Simulation summary

zinc-blende BN, carbon at the nitrogen position next to magnesium at the boron position (C_N–Mg_B), charge -1, spin 1/2, about C3v symmetry, nucleus: B with 4 N at 1.56 to 1.57 Å, 2.71 Å from the atom with the most spin, mean of 3 alike
functional: HSE06
remark: in a test radical the isotropic part was over 25% off the all-electron value
isotropic component of the boron-11 hyperfine interaction: -0.08 MHz
A_dip(¹¹B) (A∥ = A_iso + 2A_dip): 1.12 MHz

4H-SiC (space group P63mc), boron at the silicon position next to magnesium at the silicon position (B_Si–Mg_Si), 4H polytype, charge +1, spin 1, on the quasi-cubic site of Si and the quasi-cubic site of Si, about C1 symmetry, nucleus: B with 4 C at 1.62 to 1.82 Å, part of the defect, 3.62 Å from the atom with the most spin
functional: PBEsol on HSE06 geometries
isotropic component of the boron-11 hyperfine interaction: -0.47 MHz
A_dip(¹¹B) (A∥ = A_iso + 2A_dip): 0.04 MHz
nuclear quadrupole coupling constant of ¹¹B: 1.91 MHz
Voronoi spin population of the atom: 0.003 electrons

beta-Si3N4 (space group P63/m), B on Si's site next to Si on N's site, charge +1, spin 1/2, on the N site with 3 Si at a mean 1.73 Å, about C1 symmetry, nucleus: B with 3 N at 1.51 to 1.55 Å and 1 Si at 2.17 Å, part of the defect, 2.17 Å from the atom with the most spin
functional: HSE06
remark: in a test radical the isotropic part was over 25% off the all-electron value
isotropic component of the boron-11 hyperfine interaction: -3.46 MHz
A_dip(¹¹B) (A∥ = A_iso + 2A_dip): 10.5 MHz

wurtzite GaN (space group P63mc), B on Ga's site next to P on N's site, charge +1, spin 1/2, about Cs symmetry, nucleus: B with 3 N at 1.57 to 1.58 Å and 1 P at 2.15 Å, part of the defect, 2.15 Å from the atom with the most spin
functional: HSE06
remark: this charge is never the stable one; in a test radical the isotropic part was over 25% off the all-electron value
isotropic component of the boron-11 hyperfine interaction: -22.8 MHz
A_dip(¹¹B) (A∥ = A_iso + 2A_dip): 4.73 MHz

α-quartz SiO2 (space group P3221), B on Si's site next to S on O's site, charge 0, spin 1/2, about C1 symmetry, nucleus: B with 3 O at 1.37 Å, part of the defect, 2.52 Å from the atom with the most spin
functional: r2SCAN on HSE06 geometries
remark: in a test radical the isotropic part was over 25% off the all-electron value
isotropic component of the boron-11 hyperfine interaction: -0.84 MHz
A_dip(¹¹B) (A∥ = A_iso + 2A_dip): 0.76 MHz